First-principles data

At the r²SCAN+U level, BiCrGeO5 [P-1] shows a number of electrons in occupied 4s states per Ge atom of 0.5, an occupied Ge 4s band centre relative to the VBM of -8.23 eV, a number of electrons in occupied 4p states per Ge atom of 1.0, an occupied Ge 4p band centre relative to the VBM of -5.38 eV, a number of electrons in occupied 2p states per O atom of 5.0 and an occupied O 2p band centre relative to the VBM of -3.63 eV.